First-principles data

compound & space group & system & functional & remark & result \\
\hline
YW2B6 & P6/mmm & - & optB88-vdW & - & DOS near EF (about ±0.2 eV) 0.434 states/eV per atom \\
Mo₄AlGeC₂ & P6̄m2, #187 & - & r2SCAN & - & DOS near EF (about ±0.2 eV) 0.540 states/eV per atom \\
CrFeCoPb & F4̄3m, #216 & - & r2SCAN & doubtful: the cells may be in different spin or electronic states, so their differences needn't come from the stated change & DOS near EF (about ±0.2 eV) 1.274 states/eV per atom; mean magnitude of the group velocity on the Fermi surface 1.722 10⁵ m/s; spin polarisation of the electronic states near the Fermi level -37.58 %; maximum local spin moment 2.261 Bohr magnetons \\
CaAu₂In & Fm3̄m, #225 & - & WC & - & DOS near EF (about ±0.2 eV) 0.377 states/eV per atom; mean magnitude of the group velocity on the Fermi surface 9.864 10⁵ m/s \\
CaZr2Ag2 & I4/mmm & - & HSE06 & - & DOS near EF (about ±0.2 eV) 0.958 states/eV per atom \\
NbAl & P21/m & - & HSE06 & - & DOS near EF (about ±0.2 eV) 0.382 states/eV per atom; mean magnitude of the group velocity on the Fermi surface 5.513 10⁵ m/s \\
Ti₃S₂Se₄ & P3m1, #156 & - & r2SCAN+rVV10 & - & DOS near EF (about ±0.2 eV) 0.207 states/eV per atom \\
YSi & Cmcm, #63 & fixed LuSi cell & HSE06 & - & DOS near EF (about ±0.2 eV) 0.390 states/eV per atom; mean magnitude of the group velocity on the Fermi surface 5.569 10⁵ m/s \\
Sn₃Si₆C & Imm2, #44 & +2% (001) biaxial strain & AM05 & - & DOS near EF (about ±0.2 eV) 0.147 states/eV per atom \\
Ti₂InAlC & P4/mmm, #123 & - & PBEsol & - & DOS near EF (about ±0.2 eV) 0.724 states/eV per atom; shear modulus (VRH average) 79.56 GPa; VRH Young's modulus 202.1 GPa; elastic constant C11 280.6 GPa; elastic constant C12 93.87 GPa; elastic constant C13 79.31 GPa \\
Au₂In & I4/mmm, #139 & - & r2SCAN & - & DOS near EF (about ±0.2 eV) 0.309 states/eV per atom; mean magnitude of the group velocity on the Fermi surface 12.34 10⁵ m/s; Drude plasma energy ħω_p averaged over directions 8.437 eV; intraband plasma frequency ωp (E ∥ ab) 8.511 eV; c-axis Drude plasma frequency 8.286 eV; orientationally averaged ρλ figure of merit 9.298 10⁻¹⁶ Ω m² \\
Y₂Cu₃Zn & R3̄m, #166 & fixed Y₂Ir₃Zn cell & vdW-DF-cx & - & DOS near EF (about ±0.2 eV) 0.648 states/eV per atom \\
Sr₂Pd & I4/mcm, #140 & - & PBEsol & - & DOS near EF (about ±0.2 eV) 0.503 states/eV per atom; shear modulus (VRH average) 14.52 GPa; VRH Young's modulus 37.56 GPa; elastic constant C11 62.31 GPa; elastic constant C12 20.20 GPa; elastic constant C13 17.72 GPa \\
RhCu₂In & P4/mmm, #123 & - & PBEsol+SOC & - & DOS near EF (about ±0.2 eV) 0.249 states/eV per atom \\
ZrTa₇ & P4/mmm, #123 & - & HISS & - & DOS near EF (about ±0.2 eV) 1.133 states/eV per atom \\
Ti4Zn & I4/mmm & -2.4% biaxial strain in the (100) plane & optB86b-vdW & - & DOS near EF (about ±0.2 eV) 1.291 states/eV per atom \\